Simulation summary

Formula; Space group; Case; Method; Remark; Result
one H atom captured by and sitting in an O vacancy of amorphous InGaZnO₄; -; average over sites; DD-PBE0; "a learned potential made the glass; not checked against measurements; leaves out levels buried in the valence band, so may be too shallow; some of its traps are shallow in r2SCAN, and may ionise in a larger cell"; occupied defect Kohn–Sham eigenvalue relative to the CBM, charge -1 -1.59 eV
antipolar orthorhombic Pbca Hf₀.₅Zr₀.₅O₂ with a germanium cation fraction of 6.25%; -; in-plane cell vectors of the polar phase's (001) plane scaled by +3% biaxial strain, own orientation of lowest energy, one special quasi-random Hf₁₅Zr₁₅Ge₂O₆₄ cell; r2SCAN+rVV10; -; "mean q_B(Ge) 2.45 e; mean q_B(Hf) 2.73 e; mean q_B(Zr) 2.69 e; mean q_B(O) -1.35 e"
bare TiN (100) substrate; -; "N atom (in C2H6N; bonded to 2 C, and to Ti of the surface) of reacted Sn(NMe2)4 (split into C6H18N3Sn (on Ti) and C2H6N (on Ti)), areal coverage of 0.86 per square nanometer"; PBEsol ΔSCF on r2SCAN+rVV10 geometries; "not checked against measurements; other products may be lower"; N 1s BE shift vs. N bonded to 2 C and Sn in Sn(NMe2)4(g) (WF of adsorbate-free surface added) -2.76 eV
NbAu2; P6/mmm; r2SCAN structure; DFT-PBEsol; the lattice has imaginary phonons at 295 K in one or more functionals; mean Fermi velocity v_F 7.28 ×10⁵ m/s
clean Si(001)-2×1, strained by +3.0% in its plane; -; reaction 2 As (top layer) → As2(g) + a dimer vacancy (desorption of a group V dimer) at the two atoms of one dimer (bare As and bare As), 2.51 nm² cell; r2SCAN+rVV10; -; ZPE contribution to the reaction energy, taken to the separated products -0.07 eV
the gas-phase reaction ScCl3(NCMe) → ScCl3 + MeCN; -; NCMe: acetonitrile; a collision-limit estimate on CCSD(T)//PBE0-D3(BJ); not checked against measurements; "upper-bound log10 k(p→∞) at 200 °C, with k in s⁻¹ 1.7; upper-bound log10 k(p→∞) at 300 °C, with k in s⁻¹ 4.4; upper-bound log10 k(p→∞) at 400 °C, with k in s⁻¹ 6.3"
bilayer of α-In2Se3-type Ga2S3 (fourfold side down) on α-In2Se3-type Ga2S3 (fourfold side up) with its upper layer shifted 5/6 of the cell's long diagonal from AcBbA AcCbA stacking; -; sites lettered from the bottom, anions in capitals, AcBbA BaAcB is at 1/3; r2SCAN+rVV10; not checked against measurements; "energy relative to AcBbA BaAcB stacking 40.32 meV per unit cell; interlayer separation measured between the facing planes of atoms 3.500 Å"
non-crystalline Ga₂O₃; -; "O atom (bonded to 3 Ga; 2.33 Å from the defect) at an O vacancy holding two H (charge 0; as two H on metals; the missing O was bonded to 4 Ga; nearest metals Ga at 1.8 Å, Ga at 2.1 Å, Ga at 2.2 Å, Ga at 2.3 Å and Ga at 3.2 Å)"; DFT-r2SCAN; "such values missed their lab check; a learned potential made the glass"; "¹⁷O C_Q 4.32 MHz; quadrupole asymmetry parameter η 0.68"